First-principles data

DFT-r2SCAN run on ZrO₂ (polar orthorhombic Pca2₁) doped with Er on 12.5% of the cation sublattice and charge-balanced by vacancies on 3.12% of O sites, stress-free, one quasi-random Zr28Er4O62 cell (remark: not checked against measurements; a more distorted form of the stress-free polar phase is lower) finished: lattice constant a = 5.296 Å, lattice constant b = 5.109 Å, lattice constant c = 5.161 Å
DFT-r2SCAN run on B11 TiAu [P4/nmm] finished: lattice constant a = 3.327 Å, lattice constant c = 6.083 Å; vs expt.: a = 3.33 Å (TiCu type (B11), room-temperature phase)